Computed values

Calculations on rutile TiO2 [P42/mnm] (+2% uniaxial strain along [001]) with DFT-PBEsol yield an average strain perpendicular to the loading direction of -0.680 %.

With DFT-PBEsol, we obtain for Sn3PtS7Se [R3m, no. 160] (+1% [0001] uniaxial strain) an average strain perpendicular to the loading direction of -0.216 %.